Calculations on CsRb2YI6 (R3) with SOGGA yield a ΔE_f of -1.62 eV/atom.

With PET-OMat-S (machine-learned potential), we obtain for LiO (P-62m) (at p = 3 GPa) a direction-averaged lattice contribution to the thermal conductivity at 300 K of 5.962 W/m-K, an in-plane (⊥ c) lattice thermal conductivity at 300 K of 4.920 W/m-K, a lattice thermal conductivity κ_L along c at 300 K of 8.047 W/m-K and a lattice thermal conductivity (κ_xx + κ_yy + κ_zz)/3 at 300 K with one isotope per element of 5.982 W/m-K.